- CuBi$_2$VO$_6$ [C2/m, monoclinic]: r²SCAN (remark: doubtful: a missing or small moment may come from starting with too little spin, or none) mean distance from the V site to its 6 nearest neighbours 1.902 Å
- Li$_5$VO$_5$ [C2/m, monoclinic]: HSE mean distance from the V site to its 6 nearest neighbours 1.874 Å
- V$_3$S$_5$Se [Cm, monoclinic]: r2SCAN+rVV10 mean distance from the V site to its 6 nearest neighbours 2.370 Å
- W$_2$VS$_5$Te [Cm, monoclinic]: r2SCAN+D3(BJ) mean distance from the V site to its 6 nearest neighbours 2.420 Å
- ordered VS$_{1.5}$Se$_{0.5}$ [Pm, monoclinic]: r2SCAN+rVV10 mean distance from the V site to its 6 nearest neighbours 2.394 Å
- V$_4$CN$_3$ [P2/m, monoclinic]: r²SCAN mean distance from the V site to its 6 nearest neighbours 2.052 Å
- ZrVSe$_2$Te$_2$ [P2/m, monoclinic]: r2SCAN+rVV10 mean distance from the V site to its 6 nearest neighbours 2.692 Å